Computed values

formula & case & method & remark & result \\
\hline
Ge(100)-(2×1), with one Br on each dimer atom & etch step (*Ge)2(*GeBr)GeBr + NH3(g) → (*Ge)2(*GeBr)Ge(NH2) + HBr(g) (NH3 replacing Br), 1.28 nm² cell & HSE06-D3(BJ)//r²SCAN+rVV10 with a CCSD(T) cluster correction & r2SCAN+rVV10 missed its lab check on barriers; a higher saddle may lie on the way; no saddle was found & ΔE‡ relative to the adsorbed reactants 0.89 eV; effective barrier (largest energy rise from an earlier to a later state along the pathway, including desorption) 0.89 eV \\
H/Si(100)-(2×1) with one H at each end of every dimer & reaction Si-H* + B(OiPr)3 → Si-B(OiPr)2* + iPrOH (ligand exchange on a hydrogen-ended surface), 1.18 nm² cell & RPBE//r²SCAN+rVV10 & not checked against measurements & barrier height ΔE‡ referenced to the adsorbed reactant state 2.25 eV; saddle-point energy relative to the reactant asymptote 2.68 eV; reverse activation energy relative to the adsorbed products 0.69 eV; effective barrier with desorption included (largest climb from any state to a later one along the reaction path) 2.68 eV \\
amorphous silicon oxycarbide with 9% C and no H (modelled as Si42C10O64) & reaction Si-O + CH3OH → Si-OCH3 + H-O of one molecule with one Si-O bond, at one 1.67 Å bond picked for a low transition state, with the attacked Si bonded to 4 O, and the leaving O to 2 Si at an angle of 133° to the bond & r²SCAN+rVV10 & barely checked against measurements; the glass is a bond-switching model; other bonds change too; probably about 0.2 eV too low, to judge by coupled cluster on molecules; includes the molecule's move from another atom, where it may react more easily & transition-state energy above the molecule's lowest state beside the bond 0.53 eV \\
OH-terminated α-cristobalite SiO2(101) (4.9 single silanols/nm²) & etch step (*NH)(*O)2SiF + H2O(g) → (*O)2SiF(OH)···*NH2 (H2O adding across the Si-N back bond; NH in place of one of the site's O neighbours), 1.63 nm² cell & rev-vdW-DF2//r²SCAN+rVV10 & r2SCAN+rVV10 missed its lab check on barriers & intrinsic barrier from the adsorbed state 1.46 eV; saddle-point energy relative to the separated reactants 0.83 eV; transition-state energy relative to the final state, ETS − EFS 0.94 eV \\
bare InP(110) & reaction NH3(g) → NH2* + H* (dissociative adsorption; NH2 goes to the In atom and H to the P atom) at two bonded surface atoms (bare In and bare P), 1.47 nm² cell & rev-vdW-DF2//r²SCAN+rVV10 & r2SCAN+rVV10 missed its lab check on barriers & barrier height ΔE‡ referenced to the adsorbed reactant state 1.83 eV; saddle-point energy relative to the reactant asymptote 0.71 eV; energy barrier in the reverse direction 0.19 eV \\
hydroxylated wurtzite ZnO(0001), with 5.6 bridging OH per nm² & reaction O-H* + SiCl4 → O-SiCl3* + HCl (first ligand exchange), 1.08 nm² cell & RPBE//r²SCAN+rVV10 & r2SCAN+rVV10 missed its lab check on barriers; the polar slab has an unscreened field; the saddle covers only part of the step & barrier height ΔE‡ referenced to the adsorbed reactant state 0.35 eV; saddle-point energy relative to the reactant asymptote 0.06 eV \\
7 at.% F-doped silica glass (SiOF) modeled as Si36F8O68 & reaction Si-O + H2S → Si-SH + H-O of one molecule with one Si-O bond, at the bond with the lowest transition state found & r²SCAN on r²SCAN+rVV10 geometries & barely checked against measurements; the glass is a bond-switching model; probably about 0.2 eV too low, to judge by coupled cluster on molecules & transition-state energy above the molecule's lowest state beside the bond 1.77 eV \\
clean GaAs (110) & reaction H2S(g) → SH* + H* (dissociative adsorption; SH goes to the Ga atom and H to the As atom) at two bonded surface atoms (bare Ga and bare As), 1.35 nm² cell & rev-vdW-DF2//r²SCAN+rVV10 & r2SCAN+rVV10 missed its lab check on barriers & forward reaction barrier from the adsorbed state 0.98 eV; ΔETS with reactants at infinite separation as reference 0.24 eV; reverse barrier height Eb,rev 1.01 eV \\
clean (10-10) facet of AlN & etch step SF6(g) → 3 F (each on 1 Al) + SF3 (on 1 N) (SF6 breaking its S-F bond), 0.93 nm² cell & HSE06-D3(BJ)//r²SCAN+rVV10 & not checked against measurements; a spin crossing wasn't calculated; its electronic state is in doubt & ΔE‡ relative to the adsorbed reactants 0.48 eV; saddle-point energy relative to the separated-reactant asymptote 0.11 eV; back-reaction barrier 5.56 eV; ΔE‡_overall (maximum of Ej − Ei with state j after state i) 0.48 eV \\
amorphous ZrF4 model & ligand transfer F* + Si(CH3)4 → CH3* + SiF(CH3)3, which hands CH3 to a top Zr atom (originally bonded to 6 F), 1.39 nm² cell & HSE06-D3(BJ)//r²SCAN+rVV10 & r2SCAN+rVV10 missed its lab check on barriers; one site of one small amorphous model & intrinsic barrier from the adsorbed state 1.72 eV; saddle-point energy relative to the separated reactants 1.18 eV; reverse activation energy from the adsorbed products 1.31 eV; overall activation energy with desorption included, taken as the largest climb from any state to a later one 1.72 eV \\
Si0.5Ge0.5(100)-(2×1) surface, each dimer atom capped by one F & etch step (*Ge)GeF3 + HF(g) → *GeH + GeF4(g) (HF breaking the last Ge-Ge back bond; once the site has reacted with 2 F2), 1.22 nm² cell & HSE06-D3(BJ)//r²SCAN+rVV10 & r2SCAN+rVV10 missed its lab check on barriers; one random arrangement of the alloy & intrinsic barrier from the adsorbed state 2.09 eV; saddle-point energy relative to the separated reactants 1.73 eV; reverse activation energy from the adsorbed products 1.76 eV \\
hydroxylated α-Al2O3(0001) surface with 15.3 nm⁻² of bridging OH & reaction O-H* + Ge2H6 → O-GeH3* + GeH4 (first ligand exchange; GeH3 = germyl), 1.37 nm² cell & r²SCAN+rVV10 & this method missed its lab check on barriers & barrier height ΔE‡ referenced to the adsorbed reactant state 1.88 eV; saddle-point energy relative to the reactant asymptote 1.49 eV; reverse activation energy relative to the adsorbed products 1.60 eV; effective barrier with desorption included (largest climb from any state to a later one along the reaction path) 1.88 eV \\
β-phase Si3N4(0001) at coverages of 6.0 NH2 nm⁻² and 6.0 NH nm⁻² & reaction N-H* + In(NMe2)3 → N-In(NMe2)2* + HNMe2 (first ligand exchange), 1.50 nm² cell & HSE06-D3(BJ)//r²SCAN+rVV10 & r2SCAN+rVV10 missed its lab check on barriers & barrier height ΔE‡ referenced to the adsorbed reactant state 0.51 eV; saddle-point energy relative to the reactant asymptote -1.02 eV; reverse activation energy relative to the adsorbed products 0.84 eV; effective barrier with desorption included (largest climb from any state to a later one along the reaction path) 0.53 eV \\
H/Ge(001)-(2×1), H-covered everywhere but the reaction site & reaction CH3* + H* → CH4(g) (recombinative desorption) at facing atoms of two dimer rows (Ge-CH3 and Sn-H), 2.56 nm² cell & HSE06-D3(BJ)//r²SCAN+rVV10 & r2SCAN+rVV10 missed its lab check on barriers & barrier height 2.18 eV; reverse activation energy from the adsorbed products 1.29 eV \\
clean (0001) surface of Ti & reaction N2H4 → NHNH2* + H* (dissociative adsorption), 1.19 nm² cell & RPBE//r²SCAN+rVV10 & r2SCAN+rVV10 missed its lab check on barriers; its electronic state is in doubt; may bind too weakly, as it quenches the slab's magnetism in r2SCAN+rVV10; r2SCAN+rVV10's magnetism here may be an artefact & forward reaction barrier from the adsorbed state 0.31 eV \\
amorphous-phase SnO2 & reaction Sn-O + H2O → Sn-OH + H-O of one molecule with one Sn-O bond, at one 2.05 Å bond picked for a low transition state, with the attacked Sn bonded to 5 O, and the leaving O to 3 Sn at angles of 106° and 126° to the bond & r²SCAN+rVV10 & barely checked against measurements; a learned potential made the glass; other bonds change too; probably about 0.2 eV too low, to judge by coupled cluster on molecules; the search is unsure in glasses with a metal; next to no barrier is left with zero-point energy; the attacked bond doesn't fully break & transition-state energy above the molecule's lowest state beside the bond 0.03 eV \\